First-principles data

1. tetragonal K2HgO2 (I4/mmm), +1% uniaxial strain along [110], other dimensions held: PET-OMat-S (machine-learned potential) total energy per atom referenced to zero strain 0.285 meV per atom, tension-positive uniaxial stress 0.385 GPa
2. hexagonal HfW3C2 (P6_3/mmc), -2% biaxial strain in the (0001) plane: PET-OMAD-S (machine-learned potential) total energy per atom referenced to zero strain 10.35 meV per atom, mean biaxial stress (tension positive) -6.351 GPa
3. BaSi6N8 (Imm2), -1% biaxial strain in the (100) plane: MACE-MPA-0 (machine-learned potential) total energy per atom referenced to zero strain 2.519 meV per atom, mean biaxial stress (tension positive) -3.309 GPa
4. cubic Sc2O3, +1.12% shear strain between [001] and [110]: rigid-ion Morse (force field) total energy per atom referenced to zero strain 0.473 meV per atom, shear component of the stress tensor 1.122 GPa
5. monoclinic IrNi7Ge2Si6 (Pm), +3% biaxial strain in the (001) plane: MACE-MPA-0 (machine-learned potential) total energy per atom referenced to zero strain 14.79 meV per atom, mean biaxial stress (tension positive) 5.900 GPa
6. Si (Ia-3), -2% biaxial strain in the (001) plane: EDIP (force field) total energy per atom referenced to zero strain 2.992 meV per atom, mean biaxial stress (tension positive) -1.357 GPa
7. cubic IrSb3 (Im-3), -1.6% uniaxial strain along [111]: AM05 total energy per atom referenced to zero strain 2.888 meV per atom, tension-positive uniaxial stress -2.291 GPa
8. trigonal W2Mo2S5Se3 (P3m1), +3.6% biaxial strain in the (0001) plane: r²SCAN+D3(BJ) total energy per atom referenced to zero strain 38.80 meV per atom, mean biaxial stress (tension positive) 8.613 GPa
9. orthorhombic NaCdSb (Pnma), +2.4% biaxial strain in the (100) plane: DFT-r2SCAN total energy per atom referenced to zero strain 7.908 meV per atom, mean biaxial stress (tension positive) 1.874 GPa
10. L12 Fe3Ni, +0.5% uniaxial strain along [001]: MACE-MPA-0 (machine-learned potential) total energy per atom referenced to zero strain 0.048 meV per atom, tension-positive uniaxial stress 0.268 GPa
11. HfWO5 (Pm), +2.4% uniaxial strain along [001]: DFT-r2SCAN total energy per atom referenced to zero strain 2.129 meV per atom, tension-positive uniaxial stress 2.045 GPa
12. ZrSnSe4, 2D sheet, +3% biaxial strain in its plane: PET-OMat-S+D3(BJ) (machine-learned potential) total energy per atom referenced to zero strain 15.52 meV per atom, average in-plane stress (tensile positive) 1.847 N/m